Calculated properties

Crystal & Space group & Case & Functional & Remark & Result \\
\hline
polar orthorhombic (Pca21) Hf0.5Zr0.5O2 with Ca on 6.25% of the cation sites and W on 6.25% of the cation sites & - & stress-free, one quasi-random Hf14Zr14Ca2W2O64 cell, uniform polarization reversal with the polar and spacer layers swapping roles & DFT-r2SCAN & the same calculation in r2SCAN+rVV10 missed its lab check; real films switch at far lower fields & theoretical intrinsic coercivity from the steepest slope of the polarization-reversal path, forward 7.1 MV/cm; intrinsic E$_{c}$ from the steepest slope of the path (backward) 9.5 MV/cm \\
α-alumina & R$\bar{3}$c, no. 167 & defect pair of an oxygen interstitial and a carbon-for-aluminum substitution, charge 0, spin 1/2, about C1 symmetry, nucleus: Al with 6 O at 1.82 to 2.05 Å, 1.82 Å from the atom with the most spin & PBEsol on HSE06 geometries & this charge is never the stable one; the isotropic part lacks core polarization & isotropic component of the aluminum-27 hyperfine interaction -12.5 MHz; ²⁷Al anisotropic hyperfine constant b (A∥ = a + 2b) 0.87 MHz \\
gaseous BCl3(NCMe)⁻ & - & doublet, anion of: (acetonitrile)trichloroboron & ωB97X-D3(BJ) & - & net Hirshfeld charge on the B atom 0.08 e; Hirshfeld charge q(Cl) per atom -0.26 e; Hirshfeld charge on the acetonitrile ligand -0.31 e; spin population (Hirshfeld) of the boron atom 0.05; Hirshfeld N$_{α}$ − N$_{β}$ for each Cl atom 0.00; Hirshfeld spin population on the acetonitrile ligand 0.93 \\
*SiHCl$_{2}$ → *SiCl$_{2}$ + *H over Ni(111) & - & - & harmonic transition-state theory on rev-vdW-DF2 & this method missed its lab check on barriers; the saddle is mainly another motion than the bond's breaking & log10 k$_{fwd}$ (s⁻¹) at 200 °C 11.9; log10 k$_{fwd}$ (s⁻¹) at 300 °C 12.0; log10 k$_{fwd}$ (s⁻¹) at 400 °C 12.1; log10 k$_{b}$ (s⁻¹ per site, unit coverages) at 300 °C 6.2 \\
the gas-phase dissociative electron attachment e⁻ + Hf(EtCp)(NMe2) → Hf(EtCp) + NMe2⁻ & - & - & PBE0-D3(BJ)//ωB97X-D3(BJ) & not checked against measurements & thermochemical onset at 0 K 3.37 eV \\
free-standing monolayer 1T-PtS2 with one S vacancy in the upper face & - & periodic boundary conditions, 47-atom sheet & r²SCAN+rVV10 & - & highest filled level relative to the vacuum (upper face) -6.29 eV; lowest empty level relative to the vacuum (upper face) -5.02 eV \\
Σ19 [$\bar{1}$11] symmetric tilt boundary on (532) planes in face-centered cubic Al & - & - & DFT-r2SCAN & - & radius of the largest empty sphere, measured to the nearest atom center 2.33 angstrom \\
free pair of neutral magnesium and zirconium atoms & - & lowest state found, head-on (180° c.m. scattering), c.m. energies & scalar-relativistic PBE0 & not checked against measurements & distance of closest approach at 1000 eV 0.4976 angstrom; distance of closest approach at 3000 eV 0.3251 angstrom \\